- Sb5Se8 [F-43m], (211) surface: r2SCAN+rVV10 surface energy σ 0.23 J/m²
- NdHf3S6 [Cmcm], (310) surface: r2SCAN+rVV10 surface energy σ 0.78 J/m²
- TaVIr2Ge2 [I-42d], (110) surface: r2SCAN surface energy σ 2.47 J/m²
- SrSi(BO3)2 [R-3], (10-14) surface: r2SCAN surface energy σ 0.65 J/m²
- Hf2RhIrBi2 [P-4m2], (100) surface: r2SCAN+rVV10 (remark: may be polar) surface energy σ 1.74 J/m²
- NaLa2BiSeS [P-3m1], (0001) surface: r2SCAN+rVV10 (remark: may be polar) surface energy σ 0.80 J/m²
- BiScTe3 [Pnma], (001) surface: r2SCAN+rVV10 surface energy σ 0.20 J/m²
- Hf6InSb [Pm-3], (321) surface: r2SCAN surface energy σ 1.70 J/m²
- CsIn2SbAs [Pmmn], (001) surface: r2SCAN+rVV10 surface energy σ 0.29 J/m²
- CuTe3 [Im-3m], (111) surface: r2SCAN+rVV10 (remark: perhaps lowered by a distortion) surface energy σ 0.30 J/m²
- LiCaAsO4 [P31c], (11-21) surface: r2SCAN (remark: perhaps lowered by a distortion) surface energy σ 0.92 J/m²
- Gd2AlSbO7 [Imma], (010) surface: r2SCAN surface energy σ 1.77 J/m²
- Ta2Os4ZnSn [P4/mmm], (312) surface: r2SCAN surface energy σ 2.83 J/m²
- Sc3TaN4 [Cmmm], (201) surface: r2SCAN surface energy σ 1.48 J/m²
- V3ON [R-3], (2-1-13) surface: r2SCAN surface energy σ 1.80 J/m²
- MgCu3 [Pm-3m], (221) surface: r2SCAN surface energy σ 1.34 J/m²
- LiPd2Ga [P63/mmc], (10-16) surface: r2SCAN surface energy σ 0.99 J/m²
- B2O3 [Imm2], (010) surface: r2SCAN surface energy σ 0.47 J/m²; vs expt.: B2O3 (phase not stated): mean surface energy 0.096 J/m² (solid)
- BaLa3SbSi3O13 [P2_1], (11-1) surface: r2SCAN surface energy σ 0.96 J/m²
- TiRu2O6 [P2_12_12], (010) surface: r2SCAN surface energy σ 1.28 J/m²
- Ag2PS3 [P21/c], (011) surface: r2SCAN surface energy σ 0.26 J/m²
- Sr2LuTaS6 [P2_1/c], (011) surface: r2SCAN surface energy σ 0.37 J/m²
- Cs2Nb(O2)F5 [Fmm2], (110) surface: r2SCAN+rVV10 surface energy σ 0.17 J/m²
- SrNiO3 [R32], (01-15) surface, without spin polarization: r2SCAN+U+rVV10 (remark: may be polar) surface energy σ 1.60 J/m²